Compound, Symmetry, Theory, Result, measured
TiIn₂O₅, "Pnma, no. 62", HSE06, theoretical direct gap Eg^dir 3.77 eV; theoretical band gap in the presence of spin-orbit coupling 3.74 eV; calculated density 6.28 g/cm3; formation energy with respect to competing phases 9 meV per atom, density 6280 kg/m³
W₃Nb₁₃, "Amm2, no. 38", r2SCAN, atomic volume 17.5 Å³/atom, -
Al₂Sr₃N₄, "Pnna, no. 52", HSE06, theoretical Eg 3.01 eV, -
Sr4Ca11ZnO16, I4/mmm, r²SCAN0, enthalpy of formation -2.97 eV/atom, -
La2Cu2Al, P4/mbm, r²SCAN+rVV10, calculated density 6.27 g/cm3; formation energy with respect to competing phases 46 meV per atom; E_coh 4.34 eV/atom; density of states at the Fermi energy 0.67 per eV per atom, -
Pd₉Zr₂Tm, "P4/mmm, no. 123", r2SCAN, incompressibility 172 GPa, -
Rh₄Ca₃Ge₄, "I-43m, no. 217", r2SCAN, enthalpy of formation -0.83 eV/atom, -
pyrochlore Ti₂Y₂O₇, -, "the study of doping limits (r²SCAN, against HSE06's band edges)", n-type Fermi-level pinning position below the conduction band edge 0.42 eV; p-type dopability limit above the valence band edge 1.56 eV; doping limit (lesser of n-type and p-type) 0.42 eV, -
MgBi₄O₉, "P2/c, no. 13", "the study of doping limits (r²SCAN, against HSE06's band edges)", p-type dopability limit above the valence band edge 1.59 eV, -
Mo₂ScO₆, "P4₂/mnm, no. 136", r2SCAN, calculated density 5.34 g/cm3; formation energy with respect to competing phases 60 meV per atom; E_coh 6.14 eV/atom; density of states at the Fermi energy 0.16 per eV per atom, -
TaSc₂N₃, "Pnma, no. 62", r²SCAN+rVV10, net spin moment 0.00 μB/atom, -
RhTaTe₄, "Pmn2₁, no. 31", r²SCAN+rVV10, enthalpy of formation -0.47 eV/atom, -